Simulation summary

LAK on r²SCAN geometries predicts that an O atom (bonded to 1 In, 1 Ga and 1 Zn; 3.97 Å from the defect) at an O vacancy holding one H (charge -1; as H on metal; the missing O was bonded to 2 Ga and 1 Zn; nearest metals Ga at 2.0 Å, Ga at 2.2 Å, In at 2.6 Å, Zn at 2.6 Å and Ga at 3.3 Å) in amorphous InGaZnO4 of low density (5.24 g/cm³) (remark: such values missed their lab check; a learned potential made the glass; it may ionize in a larger cell; metals trap two of the electrons, and in HSE06 such forms are almost never as stable as charge +1) has a quadrupole coupling C_Q of ¹⁷O of 4.41 MHz.